First-principles data

When the reaction [C4H9S]* + MoCl5 → Cl* + [C4H9S]MoCl4 at a full inhibitor layer of butanethiol (bound by BuSH → C4H9S* + ½ H2; 6.1 per nm²) on bare Cu(111) surface (1.48 nm² supercell) is calculated with optB88-vdW//r2SCAN+rVV10 (remark: not checked against measurements; the separated products may be too high), the reaction energy (from the separated reactants to the separated products) is 0.31 eV.
When an adlayer of dmpd on Ru(10-15) (1.69 nm² cell, dmpd: 2,4-dimethylpentadienyl) is calculated with optB88-vdW//rev-vdW-DF2 (remark: not checked against measurements; a forced packing, past saturation), the mean formation energy per adsorbate (3.0 per nm², against CH4(g) and H2(g)) is 5.01 eV.
We ran DFT (PBEsol) on polar orthorhombic (Pca21) HfO2 with Al on 12.5% of the cation sites and compensating vacancies on 3.12% of the O sites ((111) film at 0% biaxial strain, one quasi-random Hf28Al4O62 cell) (remark: not checked against measurements; a more distorted form of the stress-free polar phase is lower) and found that its lattice constant a is 5.242 Å, its lattice constant b is 4.968 Å and its lattice constant c is 5.019 Å.
When an O atom (bonded to 1 In, 1 Ga and 1 Zn; 3.84 Å from the defect) at an O vacancy holding two H (charge +2; as one H on metal and a hydroxyl; the missing O was bonded to 1 In, 1 Ga and 1 Zn; nearest metals In at 2.0 Å, Ga at 2.0 Å, Zn at 2.5 Å, Zn at 2.9 Å and Ga at 2.9 Å) in melt-quenched amorphous InGaZnO₄ (quench rate 3 K/ps) is calculated with DFT (r2SCAN) (remark: not checked against measurements; a learned potential made the glass; without the cell's charged background, about 0.2 eV higher per unit of positive charge; with the core hole its sign may differ), the initial-state O 1s binding-energy shift (relative to its element's mean in the defect-free film) is -0.35 eV and the initial-state O 1s binding-energy shift (relative to the same atom without the defect) is 0.07 eV.
We ran harmonic transition-state theory on RPBE//rev-vdW-DF2 on the reaction SiH3CH3* → CH3* + SiH3* on Si-terminated C49-TiSi2(021) (axes a < c < b) and found that its log10 of the backward rate constant in s⁻¹ (300 °C, per site at unit coverages) is -8.5 and its log10 of the reaction probability per collision from the gas (300 °C) is -20.7.
When the reaction butanal → butanal* (bound by its C and its O) on amorphous MoO₃ with an OH density of 4.1 nm⁻², as a model of native Mo oxide (cell footprint 1.46 nm², gas pressure set to 10 Pa) is calculated with transition-state theory on HSE06-D3(BJ)//r2SCAN+rVV10 (remark: r2SCAN+rVV10 missed its lab check on sticking probabilities; a lower path may exist; one patch of a glass that a learned potential made; the product can fall back, so it assumes a further step that takes 1 s; with estimated vibrations), the log10 of the net rate per site in s⁻¹, ignoring competing reactions (150 °C) is -7.8, the log10 of the net rate per site in s⁻¹, ignoring competing reactions (250 °C) is -9.1, the log10 of the net rate per site in s⁻¹, ignoring competing reactions (350 °C) is -10.0 and the log10 of the net rate per site in s⁻¹, ignoring competing reactions (450 °C) is -10.6.
When the reaction N₂H₄* + Cl* → NH₂NH* + HCl* on Mo(110) precovered with 5.3 Cl per nm² (surface cell area 1.12 nm²) is calculated with rev-vdW-DF2 (remark: the layer rearranges into a higher form than its reference, and a lower one may exist), the N-H distance in the transition state (breaking bond) is 1.43 Å, the H-Cl distance in the transition state (forming bond) is 1.46 Å, the magnitude of the transition state's imaginary frequency (rigid slab) is 313 cm-1, the net Bader charge on the adsorbate in the transition state is -0.55 e and the zero-point correction to the forward barrier is -0.19 eV.
When solid Mg(C7H17N)(C5H5)2 (C7H17N has SMILES CC(C)C(N)C(C)C) (molecular crystal, space group C2/c, 4 formula units per primitive cell) is calculated with r2SCAN-D4//rev-vdW-DF2 (remark: the same calculation in rev-vdW-DF2 missed its lab check on differences between like compounds), the static sublimation energy (no vibrations) is 118.6 kJ/mol, the sublimation enthalpy at 298 K (estimated as the static energy minus 2RT) is 113.6 kJ/mol and the D4 dispersion part of the static sublimation energy is 68.1 kJ/mol.
We ran HISS on interstitial O in amorphous In-Ga-Zn oxide (In:Ga:Zn = 2:1:2) (at a site where it rests at charge 0 as a peroxide ion, with O bonded to Zn at 1.94 Å, Zn at 1.95 Å, and O bonded to Ga at 1.90 Å, Zn at 2.10 Å, Fermi level at the conduction band minimum, against ½O2) (remark: a learned potential made the glass; not checked against measurements, and a related check on crystals missed; one site in one model) and found that its formation energy (charge 0) is 0.64 eV and its formation energy (charge -2) is -1.61 eV.
We ran harmonic transition-state theory on r2SCAN+rVV10//rev-vdW-DF2 on the reaction SiC* → C* + Si* on Ru/Si-terminated CsCl-type RuSi(110) (remark: the same calculation in rev-vdW-DF2 missed its lab check on barriers) and found that its log10 of the forward rate constant in s⁻¹ (200 °C) is 7.3, its log10 of the forward rate constant in s⁻¹ (300 °C) is 8.3, its log10 of the forward rate constant in s⁻¹ (400 °C) is 8.9 and its log10 of the backward rate constant in s⁻¹ (300 °C, per site at unit coverages) is 9.7.
When the gas-phase dissociative ionization e⁻ + AlMe(NH2) → AlMe⁺ + NH2 + 2 e⁻ is calculated with ωB97M-V//ωB97X-D3(BJ) (remark: not checked against measurements), the thermochemical threshold energy at 0 K is 10.58 eV.
We ran PBEsol ΔSCF on r2SCAN+rVV10 geometries on a C atom (bonded to 4 C) of intact adsorbed tBuCOOH on a-HfO₂ (6.7 OH/nm²) (θ = 0.84 nm⁻²) (remark: its lab check passed, but had no case like this; one small patch, and a learned potential made the glass; at best metastable, as a reacted form is lower) and found that its core-level C 1s binding energy (from the vacuum level of the adsorbate-free surface, calibrated to one measured line) is 290.57 eV.
When a Ga dopant on a Mo site in 3R-molybdenum disulfide is calculated with hybrid DFT (HSE06) (remark: a charge may not be stable; not checked against measurements), the lowest stable charge is -3 e.
We ran optB88-vdW//r2SCAN+rVV10 on the reaction Mo(NtBu)2(NMe2)2 → Mo(NtBu)2(NMe2)* + NMe2* (Mo(NtBu)2(NMe2)2 = bis(tert-butylimido)bis(dimethylamido)molybdenum) at a full inhibitor layer of ethanol (bound by EtOH → C2H5O* + ½ H2; 6.7 per nm²), less one molecule per cell, on bare TiN(100) slab (1.78 nm² supercell) (remark: not checked against measurements; a product has no bond to the surface, and might desorb) and found that its reaction energy (from the separated reactants to the adsorbed products) is 0.34 eV.
When GaAs:C (F-43m, N_C = 3.4×10²⁰ cm⁻³, 1.56% of As sites) (neutral dopants arranged periodically, cell fixed to the undoped r2SCAN cell) is calculated with DFT (r2SCAN), the mean linear lattice strain if the cell were freed is -0.312 % and the linear lattice strain per dopant density is -9.10 Å³.
When the etch step (*N)2SiF2 + H(g) → (*N)SiF2• + *NH (H• breaking the Si-N back bond, from the N side; once the site has reacted with 1 HF; the site also has a dative bond to *NH2) on β-Si3N4(0001) with 6.0 NH2 and 6.0 NH per nm² (1.50 nm² cell) is calculated with transition-state theory on r2SCAN+rVV10 (remark: this method missed its lab check on barriers; semilocal DFT tends to lower or remove radicals' barriers), the log10 of the rate of crossing the barrier in s⁻¹ (from the gas at 1 Torr, per free site, 25 °C) is -3.2, the log10 of the rate of crossing the barrier in s⁻¹ (from the gas at 1 Torr, per free site, 250 °C) is 0.2 and the log10 of the rate of crossing the barrier in s⁻¹ (from the gas at 1 Torr, per free site, 600 °C) is 2.0.
We ran HSE06 on r2SCAN+rVV10 geometries on the non-polar Pbcn phase of Hf₀.₅Zr₀.₅O₂ with 6.25% of the cations replaced by Ce (epitaxial constraint: polar phase (001), biaxial strain -3%, orientation of lowest energy for this phase, 1 SQS, Hf₁₅Zr₁₅Ce₂O₆₄) (remark: not checked against measurements) and found that its energy relative to the polar Pca21 film is -46.1 meV per formula unit.
When a Bi dopant on a Ga site in wurtzite gallium nitride (uncharged) is calculated with PBEsol (partly with r2SCAN force constants) + T-matrix (remark: not checked against measurements), the resonant phonon-scattering frequency is 2.1 THz.
We ran optB88-vdW//r2SCAN+rVV10 on the reaction O-H* + Hf(NEtMe)4 → O-Hf(NEtMe)3* + HNEtMe (Hf(NEtMe)4 = tetrakis(ethylmethylamido)hafnium) at a full inhibitor layer of trimethoxy(propyl)silane (bound by Si(nPr)(OMe)3 + H* → SiC5H13O2* + CH4O; 2.8 per nm²), less one molecule per cell, on a-SiO₂ (4.1 OH/nm²) (1.45 nm² supercell) (remark: not checked against measurements; from a constrained structure, not a true saddle; one patch of a glass that a learned potential made; the slab has a lower form) and found that its transition-state energy (relative to the separated reactants) is -1.47 eV.
When a surface Si atom (bonded to 3 Si, and to Cl of the adsorbate; 0.5 Å below the adsorbate-free surface's top heavy atom) beside intact adsorbed SiMe3Cl on bare Si(100), with buckled dimers (p(2×2)) (coverage 0.85 per nm²) is calculated with r2SCAN+rVV10 (remark: at best metastable, as a reacted form is lower), the shortest bond length Si-Si is 2.35 Å, the longest bond length Si-Si is 2.41 Å and the bond length Si-Cl (to the adsorbate) is 2.44 Å.
We ran HSE06 on r2SCAN geometries on an O atom (neighbours Zn at 1.94 Å (which has 3 O), Zn at 1.96 Å (4 O), In at 2.16 Å (3 O), In at 2.17 Å (5 O); 2.89 Å from the defect) at an O vacancy holding one H (charge -1; as H on metal; the missing O was bonded to 3 In and 1 Zn; nearest metals Zn at 1.8 Å, In at 2.2 Å, In at 2.7 Å, In at 2.8 Å and In at 3.4 Å) in amorphous In-Ga-Zn oxide (In:Ga:Zn = 2:1:1) (remark: such values missed their lab check; a learned potential made the glass; it may ionize in a larger cell; metals trap two of the electrons, and in HSE06 such forms are almost never as stable as charge +1) and found that its quadrupole coupling C_Q of ¹⁷O is 1.81 MHz and its field-gradient asymmetry η is 0.25.
When an O atom (neighbours Ga at 1.89 Å (which has 4 O), Ga at 1.90 Å (4 O), Zn at 2.26 Å (5 O), In at 2.37 Å (4 O); 2.73 Å from the defect) at an O vacancy (charge +1; the missing O was bonded to 1 In and 2 Ga; nearest metals In at 2.1 Å, Ga at 2.1 Å, Ga at 2.8 Å, Ga at 3.2 Å and Ga at 3.3 Å) in amorphous In-Ga-Zn oxide (In:Ga:Zn = 1:3:2) is calculated with DFT (r2SCAN) (remark: not checked against measurements; a learned potential made the glass; it may ionize in a larger cell; this form is never the stable one in HSE06), the isotropic ¹⁷O hyperfine coupling is -147 MHz, the principal ¹⁷O hyperfine value (smallest in size) is -136 MHz, the principal ¹⁷O hyperfine value (middle in size) is -136 MHz and the principal ¹⁷O hyperfine value (largest in size) is -169 MHz.
When an isolated Cu adatom on W(110) with 25% Sn in the top layer is calculated with DFT (PBEsol) (remark: not checked against measurements; the added element's arrangement is assumed), the hopping diffusion barrier in the easiest direction is 0.818 eV.
We ran DFT (PBEsol) on wurtzite GaN with Y on 33.3% of the cation sites ((0001) film at +3% biaxial strain, one quasi-random Ga32Y16N48 cell) (remark: not checked against measurements) and found that its electromechanical coupling kt² is 15.6 %.
We ran CCSD(T)//PBE0-D3(BJ) on the gas-phase reaction PdCp(allyl) + H2O → PdCp(OH) + propene (remark: not checked against measurements; a ground state's spin is unsure) and found that its reaction enthalpy at 298 K is 181.9 kJ/mol.
We ran PBE0-D3(BJ)//ωB97X-D3(BJ) on the gas-phase dissociative ionization e⁻ + ZrEtCl3 → ZrCl3 + C2H5⁺ + 2 e⁻ (remark: not checked against measurements) and found that its thermochemical threshold energy at 0 K is 10.91 eV.
We ran DFT (r2SCAN) on an O atom (bonded to 1 In, 1 Ga and 2 Zn; 2.94 Å from the defect) at an O vacancy holding two H (charge +2; as one H on metal and a hydroxyl; the missing O was bonded to 3 In; nearest metals In at 2.0 Å, In at 2.2 Å, In at 2.2 Å, Ga at 3.0 Å and Zn at 3.1 Å) in amorphous InGaZnO_x (In/Ga/Zn molar ratio 4/2/3) (remark: not checked against measurements; a learned potential made the glass; without the cell's charged background, about 0.2 eV higher per unit of positive charge; with the core hole its sign may differ) and found that its initial-state O 1s binding-energy shift (relative to its element's mean in the defect-free film) is -0.11 eV and its initial-state O 1s binding-energy shift (relative to the same atom without the defect) is 0.20 eV.
We ran r2SCAN-D4//ωB97X-D3(BJ) on the gas-phase EI fragmentation of SnH₂(C₂H₄) giving [SnH₂]⁺ (a loose complex of fragments) + C₂H₄ + 2e⁻ (remark: not checked against measurements) and found that its thermochemical threshold energy at 0 K is 8.50 eV.
We ran rev-vdW-DF2 on subsurface interstitial O under the Al-terminated Al3Ta(110) surface (the most weakly bound atom of an adsorbed layer of 10.0 O atoms/nm² (7 per cell), with the others left on the surface, most stable site up to 2.15 Å deep) (remark: metastable, as a structure with another adatom moved lies over 1 eV lower) and found that its height of O above the clean surface's top atoms is -0.73 Å, its distance from O to the nearest Al is 1.89 Å, its distance from O to the nearest Ta is 2.17 Å, its distance from O to the nearest other O of the layer is 2.56 Å and its Bader charge of O is -1.64 e.
When the aqueous oxidation of the Si-Si bond of Si(SiH3)3-SiH3 (a cluster model of silicon) by HO2⁻ (3 further explicit waters, etchant at 1 mol/L, multistep oxidation) is calculated with ωB97M-V/SMD//B3LYP-D4 (remark: this method missed its lab check; the change with temperature is unreliable), the Gibbs energy barrier at 80 °C (largest rise from the reactants or any minimum reached first) is 47.5 kJ/mol and the log10 of the Eyring rate per bond in s⁻¹ (80 °C, 1 mol/L of etchant) is 5.8.
We ran B2GP-PLYP-D3(BJ)//ωB97X-D3(BJ) on the CF₂BrCFBr + F⁻ channel of DEA to gaseous CF₂BrCF₂Br (parent molecule: 1,2-dibromotetrafluoroethane) (remark: not checked against measurements) and found that its thermochemical threshold energy at 0 K is 1.41 eV.
We ran r2SCAN-D4//PBE0-D3(BJ) on the gas-phase reaction TeHMe → TeMe + H (remark: spin-orbit coupling is treated only roughly) and found that its bond dissociation enthalpy at 298 K is 261.2 kJ/mol.